{"formula": "K2MgH4", "sg": "I4/mmm, tetragonal", "xc": "SevenNet-0 (machine-learned potential)", "enthalpy of formation [eV atom⁻¹]": -0.30}